Simulation summary

At the RPBE//r²SCAN+rVV10 level, the etch step (*O)2SiF2 + HCl(g) + NH3(g) → (*O)SiClF2 + *OH + NH3(g) (HCl breaking the Si-O back bond, with NH3 as the proton's relay; once the site has reacted with 1 HF) on a-SiO<sub>2</sub> with 4.1 surface OH sites per nm² (Si center, neighbors before reaction F (1.57 Å), F (1.58 Å), O (1.60 Å) and O (1.61 Å), scission of the 1.61 Å bond, 1.45 nm² cell) (remark: r2SCAN+rVV10 missed its lab check on barriers; a higher saddle may lie on the way; one patch of a glass that a learned potential made; one site of one small amorphous model; the product is barely a minimum; the saddle covers only a later part of the step; the saddle covers only part of the step; the surface is metastable, as it has a lower form) shows a reverse activation barrier with respect to the adsorbed final state of 0.14 eV. According to HSE06-D3(BJ)//r²SCAN+rVV10 with a ωB97M-V cluster correction, the reaction BH3(g) → BH2* + H* (dissociative adsorption) at the two atoms of one dimer (bare Si and bare Si) on otherwise bromine-covered silicon (001)-(2×1) surface (A = 2.36 nm² per surface cell) (remark: r2SCAN+rVV10 missed its lab check on barriers; a higher saddle may lie on the way; the saddle covers only a later part of the step; the saddle covers only part of the step) has an E<sub>a</sub>,rev of 0.10 eV.